DFT results

Formula, Symmetry, Theory, Electronic dielectric permittivity ε_el (r2SCAN meta-GGA)
Cu2CdGeTe2S2, C2, r²SCAN, 11.12
alpha-zinc pyrovanadate, C2/c, r²SCAN, 4.25